Computed values

## an S vacancy with added NH near the interface of amorphous HfO2 on monolayer MoS2, 1.5 Å into the monolayer MoS2 from interface 1
TASK results
remark: one site in one model; the passivant doesn't stay bonded at the defect; includes a wider rearrangement of the stack; the same calculation in HSE06 missed its lab check
trap level E_t(+2/+1) measured from E_V of the MoS2 monolayer: 0.22 eV
trap level E_t(+1/0) measured from E_V of the MoS2 monolayer: 0.56 eV

## V_O near the a-SiO2/1L-MoS2 interface, at a depth of 6.5 Å in amorphous SiO2 from interface 2, 2-fold coordinated by Si
HSE06+D3(BJ) results
remark: one site in one model; one charge is only metastable; a nearby site is lower; a lower state of another sort isn't counted; not converged with the cell's size; this method missed its lab check
trap level E_t(+1/0) measured from E_V of the MoS2 monolayer: -2.19 eV
(+1/0) charge transition level relative to the monolayer MoS2 CBM, measured downward: 4.31 eV
E_t − E_v (+1/0), a-SiO2: 0.55 eV
(+1/0) charge transition level below the CBM of amorphous SiO2: 6.92 eV

## V_S–H complex near the a-Al2O3/1L-MoS2 interface, within 1L MoS2, 1.5 Å away from interface no. 1
HISS results
remark: one site in one model; the passivant doesn't stay bonded at the defect; its depth differs with its charge; the same calculation in HSE06 missed its lab check
trap level E_t(+1/0) measured from E_V of the MoS2 monolayer: 0.94 eV

## S vacancy with added H near the interface of h-BN on monolayer MoS2, within 1L MoS2, 1.5 Å away from interface no. 1
HISS results
remark: one site in one model; includes a wider rearrangement of the stack; the same calculation in HSE06 missed its lab check
trap level E_t(+1/0) measured from E_V of the MoS2 monolayer: 0.66 eV
trap level E_t(0/-1) measured from E_V of the MoS2 monolayer: 1.30 eV